According to MACE-MPA-0 (machine-learned potential), the (010) face of intermetallic PtCu₅ in Cmmm, #65 (16.1 Å slab) has a surface energy σ of 1.5 J/m².
According to DFT-LDA, the (100) face of intermetallic Ir₃Rh in I4/mmm, #139 (7.6 Å slab) (remark: doubtful: it includes the strain energy of another functional's geometry) has a surface energy σ of 3.5 J/m².
At the DFT (PBE) level, indium incorporated on the tin sublattice in rock-salt SnSe in Fm-3m, #225 (1-in-16 replacement) (remark: doubtful) shows a net μ_spin per cell of 0.379 μB and a largest atomic spin magnetic moment of 0.048 μB.
According to PBE+D3(BJ), SnPtS₂Se₂ in C2/m, #12 has a lowest Γ-point phonon frequency excluding acoustic modes (imaginary reported as negative) of 80.48 cm⁻¹.
According to DFT (r2SCAN), a neutral interstitial oxygen atom in Si₁₁C in Cm, #8 (36 atoms/cell) has a maximum host-atom displacement Δr_max of 0.471 Å.
At the DFT (PBEsol) level, rutile VO₂ shows an a of 4.554 Å, a cell length c of 2.816 Å, a calculated density of 4.716 g cm⁻³, a mean NN distance of 1.913 Å and a minimum interatomic distance of 1.913 Å. In experiments on it, a = 4.54 Å (rutile, X-ray diffraction) and the density is 4.65 g/cm³ (tetragonal, theoretical density).
According to DFT (PBEsol), the (100) face of PtNiSi₂ (platinum nickel silicide) in Pmn2₁, #31 (3.5 Å slab) has an average DOS within approximately ±0.2 eV of the Fermi level of 0.680 states/eV per atom.
According to TPSS, thallium incorporated on the cadmium sublattice in defect chalcopyrite CdGa₂Se₄ in I-4, #82 (1-in-5 replacement) has a largest atomic spin magnetic moment of 0.179 μB.
At the DFT (PBEsol) level, a neutral interstitial hydrogen atom in alpha-cristobalite SiO₂ in P4₁2₁2, #92 (24 atoms/cell) shows a calculated maximum gap around the Fermi energy of 3.512 eV and a calculated electronic gap between occupied and empty levels of 3.512 eV. As measured, undoped SiO2 (amorphous) has a band gap of 8.8 eV (photoconductivity threshold taken as the gap).
At the DFT (PBEsol) level, ZrMoN₂ (zirconium molybdenum nitride) in P-6m2, #187 shows an elastic constant C13 of 179.5 GPa, an elastic constant C33 of 616.0 GPa, an elastic constant C44 of 176.6 GPa, a Poisson's ratio (Voigt–Reuss–Hill average) of 0.252, a longitudinal wave speed cL in a polycrystal of 8.124 km s⁻¹ and a polycrystalline shear wave velocity of 4.680 km s⁻¹.
At the DFT (PBEsol) level, the (100) face of Re₂SiGe in P2₁, #4 (14.5 Å slab) shows a vacuum work function of 4.6 eV.
At the DFT (PBE) level, a neutral magnesium antisite on the tin site in intermetallic MgSnBi₂ in R3m, #160 (28 atoms/cell) shows a mean outward displacement of first-shell atoms from the defect site of -0.028 Å and a maximum host-atom displacement Δr_max of 0.380 Å.